{"compound": "HfZrSe3Te", "space_group": "P3m1, trigonal", "system": "under biaxial strain of +2% in the (0001) plane, other dimensions fixed", "method": "rVV10", "lowest Γ-point phonon frequency excluding acoustic modes (imaginary reported as negative) [cm^-1]": 20.71}
{"compound": "Y6Zn4GaSn", "space_group": "C2/m, monoclinic", "method": "DFT-HSE06", "theoretical band gap [eV]": 0.00}
{"compound": "Ga2PN", "space_group": "P4/mmm, tetragonal", "method": "LAK", "mean atomic volume [Å^3/atom]": 13.6}
{"compound": "ZrAuAl", "space_group": "P63mc, hexagonal", "method": "DFT (LDA)", "mean atomic volume [Å^3/atom]": 18.0}